Calculations on tetragonal BaCrSb2 in I4/mmm (-2.25% axial strain in the [001] direction) with DFT-PBEsol yield a N(E) within ~0.2 eV of EF of 0.777 states/eV per atom, a maximum local spin moment of 3.006 μ_B, an elastic strain energy of 1.762 meV/atom and a uniaxial stress (tension positive) of -0.776 GPa.
Calculations on monoclinic ordered CdMnSe0.5Te1.5 in Cm ((001)-plane biaxial strain: +3%) with SevenNet-0+D3(BJ) (machine-learned potential) yield an elastic strain energy of 5.285 meV/atom and a mean in-plane stress (negative in compression) of 0.880 GPa.
With rev-vdW-DF2, we obtain for WMoSe2Te2 in P3m1 (+2% biaxial strain in the (0001) plane) (remark: doubtful) an elastic strain energy of 9.838 meV/atom.
Calculations on cubic CaMgGe in F-43m ((111)-plane biaxial strain: -3%) with PBE+D3 yield a V/N of 24.6 A^3/atom.
Calculations on Rb3Sb2Cl9 in P321 (on the lattice of Cs3Sb2Cl9) with DFT-r2SCAN yield a conduction-band effective mass of 0.95 mₑ.
With optB88-vdW, we obtain for hexagonal tungsten mononitride in P63mc ((0001)-plane biaxial strain: +3%) a computed band gap Eg of 0.00 eV.
Calculations on trigonal TiSi2C2Sn in P3m1 with DFT-PBE yield a N(E) within ~0.4 eV of EF of 0.502 states/eV per atom.
Calculations on monoclinic Nb2TiVO8 in Cm ((001)-plane biaxial strain: -1.6%) with DFT-HSE06 yield a magnetic moment of 0.17 Bohr magnetons per atom.